First-principles data

* HfZrCTe (P63mc), neutral C interstitial, 32-atom cell: DFT (r2SCAN) maximum change in position of a host atom 0.667 angstrom
* PbTi2SnO6 (Amm2), zirconium-for-titanium substitution, sublattice concentration 1/8: GW (G0W0 from r2SCAN) calculated widest DOS gap near the Fermi level EF 2.965 eV, calculated energy separation between the highest filled and lowest empty states 2.965 eV
* Ta4Nb3 (0001) (R-3m), thickness t = 6.6 Å: hybrid DFT (HSE06) density of states N(E) averaged over approximately EF ± 0.2 eV 0.845 states/eV per atom
* YZrN2 (R-3m), (10-10) surface, 9.5 Å film: DFT-PBEsol specific surface energy 2.8 J m-2
* MoCoSi (110) (F-43m), thickness t = 5.8 Å: DFT-PBEsol calculated bandgap 0.0 eV
* Fe2Co5Pd5 (C2/m): EAM (force field) Debye temperature (elastic) 335.4 K
* Ni5S8 (C2/m): DFT (r2SCAN) mean bond length at the S site for 3-fold coordination 2.240 angstrom
* Pd3AuIn (100) (Cmcm), thickness t = 6.9 Å: DFT (r2SCAN) average nearest-neighbor distance ⟨dNN⟩ 2.744 angstrom, film thickness (nucleus to nucleus) 4.698 angstrom, minimum nearest-neighbour distance 2.687 angstrom
* CV2 (P-3m1): r2SCAN+rVV10 density of states N(E) averaged over approximately EF ± 0.4 eV 0.523 states/eV per atom
* NbMoO4 (100) (I-4m2), thickness t = 4.0 Å: DFT-PBEsol specific surface energy 1.1 J m-2
* K2B2S7 (P-1), neutral missing potassium atom, 44-atom supercell: hybrid DFT (HSE06) calculated widest DOS gap near the Fermi level EF 3.326 eV, calculated energy separation between the highest filled and lowest empty states 0.055 eV, total spin moment ms of the cell 1 μB, largest on-site spin moment 0.067 μB
* LaCN2F (100) (Cmcm), thickness t = 3.8 Å: hybrid DFT (HSE06) (remark: doubtful) specific surface energy 0.4 J m-2
* Hf4GeSi (P4/mcc), (101) surface, 8.1 Å film: hybrid DFT (HSE06) density of states N(E) averaged over approximately EF ± 0.2 eV 0.431 states/eV per atom
* Pb13SbSn2S16 (P1): hybrid DFT (HSE06) calculated energy separation between the highest filled and lowest empty states 0.000 eV
* RhMn3Te8 (R-3m), sheet, 2 layers: DFT-PBEsol vacuum work function 4.9 eV
* Cs8Rb2KNaAs4 (Imm2): DFT-PBEsol (remark: doubtful: the average over energy may be far from the value at the Fermi level itself, and can even change the other way) density of states N(E) averaged over approximately EF ± 0.4 eV 0.576 states/eV per atom
* Zr5Zn (110) (P4/mmm), thickness t = 6.7 Å: HSEsol density of states N(E) averaged over approximately EF ± 0.2 eV 1.143 states/eV per atom
* Zr2Ti3NbN6 (Pm): r2SCAN+SOC density of states N(E) averaged over approximately EF ± 0.4 eV 0.387 states/eV per atom
* Ba2Pt5Au5 (Pmmm), Ag substituting for Au (6-fold site), 1 in 10: DFT (r2SCAN) density of states N(E) averaged over approximately EF ± 0.4 eV 0.410 states/eV per atom
* NiS (nickel(II) sulfide) (P4_2/mmc): DFT (r2SCAN) density of states N(E) averaged over approximately EF ± 0.4 eV 0.467 states/eV per atom
* Sr2SnO4 (P42/ncm), Ga substituting for Sn, 1 in 4: DFT (r2SCAN) unit cell dimension a 5.713 angstrom, unit-cell parameter c 12.51 angstrom, average distance from the dopant site to its 6 nearest neighbors 1.986 angstrom, relative change in mean atomic volume -1.980 %
* LiRh4GaO8 (F-43m), neutral gallium-on-lithium antisite defect, relative to the pure elements, supercell of 56 atoms: DFT (r2SCAN) defect formation energy 2.8 eV
* YPdAuAg (I-4m2), neutral yttrium-on-silver antisite defect, 32-atom supercell: DFT-PBEsol density of states N(E) averaged over approximately EF ± 0.4 eV 0.455 states/eV per atom
* alpha-lithium aluminum oxide: DFT-PBEsol low-frequency dielectric constant 11